Calculated properties

The removal of one surface atom as AlF3(g) on RuAl(110) + 12.0 F/nm² (adsorbed on the bare surface) (1.00 nm² cell) was studied in rev-vdW-DF2//r²SCAN+rVV10 (remark: not checked against measurements; a rebuilt layer, which a real surface needn't reach; an upper bound; r2SCAN+rVV10's magnetism here may be an artefact), where its removal energy at the easiest site found, with any ligands taken from the surface equals 3.16 eV.

Within PBEsol on r²SCAN geometries, an Zn atom inserted into amorphous Ti$_{37}$Al$_{27}$C$_{36}$ (relaxed from the largest voids, mean over sites) (remark: not checked against measurements; a learned potential made the glass; the glass settled further at some sites) is found to have a heat of solution relative to bulk Zn of 0.27 eV.

F_O in the Pt(111)/a-SiO$_{2}$/Pt(111) stack (2.2 Å from the electrode's outer plane at interface 1, at a site bonded to 2 Pt + 1 Si, 9.9×10¹³ per cm²) was studied in GGA-PBEsol (remark: one site in one model; includes a wider rearrangement of the stack; not checked against measurements), where its E$_{f}$ at the electrode's E$_{F}$ (F$_{2}$ and O$_{2}$ molecule references) equals -1.24 eV.

Within r²SCAN-D4//ωB97X-D3(BJ), gaseous MoSCl⁻ (quintet, anion of: chlorosulfidomolybdenum) is found to have a ΔE(quintet → triplet) excluding zero-point energy of 0.67 eV.